{"compound": "ZrNiSi3", "space_group": "Cmmm", "method": "BEEF-vdW", "enthalpy of formation [eV per atom]": -0.6}
{"compound": "monoclinic TiCrNb2C4", "space_group": "C2/m, #12", "method": "MACE-MPA-0 (machine-learned potential)", "lowest zone-centre optic mode frequency (negative when imaginary) [cm⁻¹]": 46.91}
{"compound": "rhombohedral ordered Y2LiIn0.5Ga0.5", "space_group": "R-3m, #166", "method": "PET-OMat-S (machine-learned potential)", "elastic stiffness c44 [GPa]": 24.76, "Poisson's ratio from the Hill-averaged bulk and shear moduli": 0.257, "polycrystalline longitudinal elastic wave velocity v_l [km/s]": 4.259, "polycrystalline shear wave velocity [km/s]": 2.435, "Debye temperature from elastic wave velocities [K]": 276.6}
{"compound": "tetragonal Mg2SnSe4", "space_group": "I-42m, #121", "method": "HSE06", "bulk elastic modulus [GPa]": 26}
{"compound": "monoclinic AuAg2Bi4", "space_group": "C2/m, #12", "system": "fixed AuAg2Sn4 cell", "method": "HSE12s", "DOS within ~0.2 eV of E_F [states/eV per atom]": 0.311}
{"compound": "trigonal GaB3N3As", "space_group": "P3m1, #156", "method": "TASK", "DOS within ~0.2 eV of E_F [states/eV per atom]": 0.034}
{"compound": "Fe2Ru9Cu", "space_group": "P4/mmm", "system": "+1.5% biaxial strain in the (001) plane", "method": "PBEsol+SOC", "total magnetic moment per atom [Bohr magnetons per atom]": 0.1}
{"compound": "monoclinic ordered PtCoGe0.5Si1.5", "space_group": "Pm, #6", "method": "r2SCAN", "density ρ [g/cm³]": 10.21, "average nearest-neighbor distance [Å]": 2.321, "lattice parameter along the a axis [Å]": 5.315, "lattice parameter b [Å]": 3.413, "unit cell dimension c [Å]": 5.958, "angle between the a and c axes of the conventional cell [degrees]": 90.14}
{"compound": "rhombohedral PbSe (lead selenide)", "space_group": "R3m, #160", "method": "PBEsol", "elastic stiffness c44 [GPa]": 8.89}
{"compound": "Mg5Ni3O8", "space_group": "R-3m", "system": "spins parallel", "method": "HLE16", "total magnetic moment per atom [Bohr magnetons per atom]": 0.4}
{"compound": "rhombohedral COS (carbonyl sulfide)", "space_group": "R3m, #160", "method": "RPA@r²SCAN", "enthalpy of formation [eV per atom]": -0.6}
{"compound": "L12 PtNi3", "space_group": "Pm-3m", "system": "+3.6% shear strain between [110] and [001]", "experimental value": "unstrained PtNi3 (Cu3Au type, Pm-3m): saturation moment per atom 0.415 μB (0 K, ordered state)", "method": "WC", "total magnetic moment per atom [Bohr magnetons per atom]": 0.6}
{"compound": "orthorhombic In2Ga3AlAs6", "space_group": "C222, #21", "system": "under biaxial strain of -1.5% in the (001) plane", "method": "PBEsol", "total energy per atom referenced to zero strain [meV/atom]": 3.555, "average of the two in-plane principal stresses (tension taken as positive) [GPa]": -1.529}
{"compound": "trigonal Pd3TeSSe4", "space_group": "P3m1, #156", "method": "MN15-L", "reflectance (589 nm) [%]": 68.49, "index of refraction at 589 nm": 3.045, "extinction coefficient at 589 nm": 4.722, "index of refraction at 193 nm": 1.452, "extinction coefficient at 193 nm": 0.897}
{"compound": "trigonal Ba3SrIr2O9", "space_group": "P-3m1, #164", "method": "HSE06", "calculated VBM–CBM gap [eV]": 0.0}
{"compound": "trigonal NaSrRhF6", "space_group": "P312, #149", "system": "under biaxial strain of +1.6% in the (0001) plane", "method": "HSE06", "calculated lowest direct band-gap energy E_dir [eV]": 4.663, "total energy per atom referenced to zero strain [meV/atom]": 1.384, "average of the two in-plane principal stresses (tension taken as positive) [GPa]": 1.076}
{"compound": "FeCo8", "space_group": "I4/mmm", "system": "+1.6% uniaxial strain along [100]", "method": "PET-OMat-S (machine-learned potential)", "cell volume per atom [Å³/atom]": 11}
{"compound": "orthorhombic ZnGaNO", "space_group": "Pca2_1, #29", "system": "ε_[100] = +1.5%, uniaxial", "method": "PBEsol", "effective mass of electrons [m_e]": 0.16}
{"compound": "monoclinic ordered Hf0.5Ti0.5MoSi4", "space_group": "P2, #3", "method": "WC", "DOS within ~0.4 eV of E_F [states/eV per atom]": 0.351}
{"compound": "AgSn2InTe4", "space_group": "P2/m", "system": "+1.5% biaxial strain in the (100) plane", "method": "rMS-RPBEl", "DOS within ~0.2 eV of E_F [states/eV per atom]": 0.390}
{"compound": "Ni6CoSi7", "space_group": "P4/mmm", "system": "-1.5% biaxial strain in the (100) plane", "method": "r²SCAN+rVV10", "DOS within ~0.4 eV of E_F [states/eV per atom]": 0.328}
{"compound": "tetragonal ordered CdGe0.5Si0.5N2", "space_group": "I-42m, #121", "system": "biaxially strained by +3% in the (001) plane, cell otherwise fixed", "method": "HSE06", "calculated lowest direct band-gap energy E_dir [eV]": 1.512}
{"compound": "trigonal CdS (cadmium sulfide)", "space_group": "P3m1, #156", "system": "fixed HgS cell", "experimental value": "unstrained CdS (wurtzite, zincblende): hole mass 0.8 m_e (300 K)", "method": "r²SCAN+rVV10", "direction-averaged hole mass m_h (harmonic mean) [m_e]": 0.365}
{"compound": "E-phase TiNiSi", "system": "ε_[100] = +2%, uniaxial", "method": "PBEsol", "calculated VBM–CBM gap [eV]": 0.0}